Cu solute atom at the [1-10]-axis Σ11 symmetric tilt CSL boundary on the (113) plane of fcc Ir, solute at its minimum-energy site, area per solute 0.86 nm² / DFT (r2SCAN) / nearest Ir neighbour distance from the Cu solute: 2.55 Å / Bader charge on the Cu solute atom: 0.38 e / Voronoi atomic volume of segregated Cu: 14.5 Å³